Rb2CoF4 (I4/mmm, #139), -1% uniaxial deformation along [110]; PET-OMat-S (machine-learned potential); ΔE vs. the undeformed cell: 0.319 meV atom⁻¹; σ (uniaxial, tension positive): -0.589 GPa
Ti2CuAl3 (P6_3/mmc, #194), strained +3.6% in shear between [11-20] and [0001]; r2SCAN (remark: doubtful); ΔE vs. the undeformed cell: 5.406 meV atom⁻¹; shear component of the stress tensor: 3.175 GPa
φ-AgIn2 (I4/mcm, #140), +1.5% [001] uniaxial strain, lateral dimensions fixed; PET-MAD-S 1.6 (machine-learned potential); ΔE vs. the undeformed cell: 1.343 meV atom⁻¹; σ (uniaxial, tension positive): 1.249 GPa
MgSnP2O8 (C2/m, #12), ε_biax = -0.5% in the (010) plane; r2SCAN; ΔE vs. the undeformed cell: 0.457 meV atom⁻¹; mean in-plane stress σ∥ (positive = tensile): -0.767 GPa
Fe3Co4Ni5 (Pmm2, #25), ε_biax = +0.5% in the (001) plane; EAM (force field); ΔE vs. the undeformed cell: 0.168 meV atom⁻¹; mean in-plane stress σ∥ (positive = tensile): 0.587 GPa
In3Ga4SbAs6 (R3m), -2% biaxial strain in the (0001) plane; r2SCAN; ΔE vs. the undeformed cell: 9.360 meV atom⁻¹; mean in-plane stress σ∥ (positive = tensile): -2.895 GPa
ordered InSe0.5S0.5 (P-6m2, #187), ε_biax = +1% in the (0001) plane; SevenNet-l3i5+D3(BJ) (machine-learned potential); ΔE vs. the undeformed cell: 1.592 meV atom⁻¹; mean in-plane stress σ∥ (positive = tensile): 0.893 GPa
C14H4S12 (P2_1, #4), -2.4% uniaxial deformation along [100]; r2SCAN+D3(BJ); ΔE vs. the undeformed cell: 0.685 meV atom⁻¹; σ (uniaxial, tension positive): -0.616 GPa
Ta2W3C2N3 (Amm2, #38), ε_biax = -3% in the (010) plane; PET-MAD-S 1.6 (machine-learned potential); ΔE vs. the undeformed cell: 43.37 meV atom⁻¹; mean in-plane stress σ∥ (positive = tensile): -22.84 GPa
RuCoAg2Al6 (P3m1), -1.2% biaxial strain in the (10-10) plane; SevenNet-l3i5 (machine-learned potential); ΔE vs. the undeformed cell: 3.092 meV atom⁻¹; mean in-plane stress σ∥ (positive = tensile): -2.597 GPa
LN-type ZnTiO3, +1.2% uniaxial deformation along [0001]; r2SCAN; ΔE vs. the undeformed cell: 0.743 meV atom⁻¹; σ (uniaxial, tension positive): 2.448 GPa
CuAg3Mo2Te8 (F222), +1% biaxial strain in the (010) plane; r2SCAN+rVV10; ΔE vs. the undeformed cell: 1.145 meV atom⁻¹; mean in-plane stress σ∥ (positive = tensile): 0.620 GPa